Simulation summary

- Cr2Ir2Co2GaSi (space group P-4m2): DFT (LDA) longitudinal speed of sound in a polycrystal 5.431 km/s, transverse speed of sound in a polycrystal 2.396 km/s, elastic Debye temperature 351.2 K
- InAl4AsPSb3 (space group P1), P1 order with 80% unlike pairs: PET-OMAD-S+D3(BJ) (machine-learned potential) longitudinal speed of sound in a polycrystal 4.670 km/s, transverse speed of sound in a polycrystal 2.480 km/s, elastic Debye temperature 279.2 K
- SrCu (space group Pm-3m): vdW-DF-cx longitudinal speed of sound in a polycrystal 3.530 km/s, transverse speed of sound in a polycrystal 1.874 km/s, elastic Debye temperature 213.7 K
- SrCo3O4 (space group Cmmm): DFT-PBEsol longitudinal speed of sound in a polycrystal 5.171 km/s, transverse speed of sound in a polycrystal 2.664 km/s, elastic Debye temperature 381.3 K
- NbV4Rh (space group F-43m): PET-OMat-S (machine-learned potential) longitudinal speed of sound in a polycrystal 5.865 km/s, transverse speed of sound in a polycrystal 2.812 km/s, elastic Debye temperature 386.7 K
- Nb6NiCu (space group Pm-3): SevenNet-l3i5 (machine-learned potential) longitudinal speed of sound in a polycrystal 5.352 km/s, transverse speed of sound in a polycrystal 2.413 km/s, elastic Debye temperature 316.5 K
- CsCl-type IrAl: PET-OMat-S (machine-learned potential) longitudinal speed of sound in a polycrystal 5.243 km/s, transverse speed of sound in a polycrystal 2.777 km/s, elastic Debye temperature 386.3 K
- TiAgZn2 (space group Fm-3m): MACE-MPA-0 (machine-learned potential) longitudinal speed of sound in a polycrystal 4.776 km/s, transverse speed of sound in a polycrystal 2.713 km/s, elastic Debye temperature 359.5 K